{"formula": "ordered NbSe0.75S0.25", "sg": "P-6m2", "case": "at a pressure of 15 GPa", "xc": "HSE12s+SOC", "volume [Å^3/atom]": 15.7}
{"formula": "ordered GaSe0.75S0.25", "sg": "P6_3mc", "case": "-1.2% equibiaxial strain in (0001)", "xc": "rVV10", "volume [Å^3/atom]": 24.5}
{"formula": "Na2K2OSe", "sg": "P4mm", "xc": "LDA", "volume [Å^3/atom]": 20.7}
{"formula": "zinc-blende magnesium selenide", "sg": "F-43m", "xc": "PBEsol+D3(BJ)", "volume [Å^3/atom]": 25.3}
{"formula": "Ag3Ni2Ti3", "sg": "P-62m", "xc": "PBEsol", "volume [Å^3/atom]": 14.9}
{"formula": "BaMgAsF", "sg": "P4/nmm", "xc": "vdW-DF-C09", "volume [Å^3/atom]": 22.7}
{"formula": "AlPdTi", "sg": "P6_3/mmc", "xc": "MACE-MPA-0 (machine-learned potential)", "volume [Å^3/atom]": 15.4}
{"formula": "Sr2AlAsO6", "sg": "Fm-3m", "xc": "vdW-DF-cx", "volume [Å^3/atom]": 10.8}
{"formula": "AlGaInP3", "sg": "P6_3mc", "xc": "PBEsol", "volume [Å^3/atom]": 21.9}
{"formula": "PdNb2", "sg": "P4/nmm", "xc": "HSE06", "volume [Å^3/atom]": 16.9}
{"formula": "ZnCuAgSiTe3Se", "sg": "P1", "xc": "HSE06", "volume [Å^3/atom]": 27.1}
{"formula": "AlAgSiS4", "sg": "I-4", "xc": "PBEsol", "volume [Å^3/atom]": 21.4}